DFT results

crystal, case, theory, remark, E(solute at its most stable site on either fracture surface) − E(solute on an interstitial site in bulk Mo) [eV]
O at the Σ9 (221)[1-10] symmetric tilt grain boundary in bcc Mo, one solute atom per 0.89 nm², r²SCAN, not checked against measurements, -3.98